Calculated properties

Compound, Case, Functional, Remark, Result
(111) face of bare aluminum, "ordered monolayer of the carboxylic acid C13H26O2 (R-COOH → RCOO* + ½ H2, R = dodecyl), packing density 3.63 molecules/nm², 1 per supercell", rev-vdW-DF2, not checked against measurements; a thicker slab binds a little more weakly, "per-molecule reaction energy ΔEr (from the uncoated surface and gaseous reactant, ΔEr < 0 favorable) -2.72 eV; area-normalised energy of reaction between the uncoated substrate and the vapour (negative when exothermic) -9.9 eV/nm²"
interstitial H near the interface of SiO2 on 4H-SiC(1-100), "1.8 Å into the amorphous SiO2 from interface 2, bonded to 1 O at charge +1, bonded to 1 O at charge -1", r2SCAN, "one site in one model; shallow levels aren't counted; involves a charge that breaks a bond of the interface's own; the H stays a proton, with its electrons on the stack's own atoms", stable charge state at the VBM of 4H-SiC 1 e; stable charge state for EF at the 4H-SiC conduction band minimum -1 e